amorphous oxide of In and Zn in the atomic ratio 1:3, In atom (neighbours O at 2.07, 2.22, 2.27, 2.27 and 2.37 Å; H at 1.73 Å; nearest metal Zn at 2.90 Å; 1.73 Å from the defect) at an O vacancy with one H 3.4 Å away (charge -1; as H on metal; the missing O was bonded to 3 In and 1 Zn; the metals nearest to the vacant site are In at 1.7 Å, Zn at 2.0 Å, Zn at 2.2 Å, Zn at 2.7 Å and Zn at 3.0 Å) / HSE06 ΔSCF on r²SCAN geometries (remark: not checked against measurements; a learned potential made the glass; it may ionize in a larger cell; metals trap two of the electrons, and in HSE06 such forms are almost never as stable as charge +1; without the cell's charged background, about 0.2 eV higher per unit of positive charge) / In 3d core-level shift (CLS) from the mean In binding energy in the pristine film: -0.24 eV
a-SiO$_2$/a-InGaZnO$_4$ stack (model 2), In atom (bonded to 6 O at 2.01 to 2.48 Å; 1.6 Å from the defect's centre; 2.5 Å into the amorphous InGaZnO4 from the interface) at a Ga vacancy with added H (charge 0; 1.3 Å into the amorphous InGaZnO4 from the interface) in a stack / HSE06 ΔSCF (remark: atoms' shifts narrowly missed their lab check; one small model of the interface; includes a wider rearrangement of the stack; atoms move off their sites) / In 3d core-electron binding energy shift (ΔCEBE), zeroed at the interior average of the amorphous InGaZnO$_4$ film without the defect: 0.32 eV